## AuRu(CN)3 [C2/m]
r2SCAN meta-GGA results
formation energy from the elements: 0.5 eV per atom

## platinum dibismuthide [P-3m1]
r2SCAN+rVV10 results
formation energy from the elements: -0.2 eV per atom

## Li2PdF5 [I4/m]
r2SCAN meta-GGA results
maximum on-site magnetic moment: 0.43 Bohr magnetons
μ_0M_s: 0.00 T
energy by which FM order is favored over the best competing order: -61 meV per magnetic atom

## EuAu4Si2 [Cmmm]
r2SCAN meta-GGA results
ρ: 12.53 g/cc
energy above the convex hull of competing phases: -41 meV atom⁻¹
cohesive energy Ec: 4.06 eV per atom
DOS at the Fermi level: 0.46 per eV per atom

## Sc3BN [Cmcm]
r2SCAN meta-GGA results
formation energy from the elements: -1.0 eV per atom

## Bi2CuO2I3 [P21/m]
r2SCAN+rVV10 results
ρ: 7.23 g/cc
energy above the convex hull of competing phases: 23 meV atom⁻¹
cohesive energy Ec: 3.26 eV per atom

## P4S14 [P-1]
r2SCAN+D4 results
ρ: 2.10 g/cc
energy above the convex hull of competing phases: 53 meV atom⁻¹

## Pd5Be2Tl [P4/mmm]
r2SCAN meta-GGA results
atomic volume: 14 Å3/atom

## LiBiF4 [I4_1/a]
r2SCAN+U results
net magnetic moment μ: 0.0 μB per atom

## MnCo2 [I4/mmm], double counting: fixed, kelvin: 600
PBEsol+DMFT at 600 K with a fixed double counting results
smaller of the magnetic-ion shares of the valence and conduction band edge states in DMFT, taken as 0 when no gap exists or a wide band sets it: 0.0 %

## ZrTi2CuN [Cmcm]
r2SCAN meta-GGA results
net magnetic moment μ: 0.0 μB per atom

## Cr3O5 [P-1]
r2SCAN+U results
computed direct gap Eg^dir: 0.65 eV

## sodium manganese trichloride [I-4]
a study of an altermagnet's splitting in HSE06 (with r2SCAN+U's k-mesh correction) results
remark: from a coarse k-mesh
average altermagnetic spin splitting (HSE06): 0.072 eV

## RaTiO3 [Cmcm]
r2SCANh results
formation energy from the elements: -3.3 eV per atom

## Tm3Sc3S8 [R-3m]
DFT (PBE) results
remark: 4f moments left out
net magnetic moment μ: 0.0 μB per atom

## TmCoIrB2 [Fdd2]
DFT (PBE) results
atomic volume: 13 Å3/atom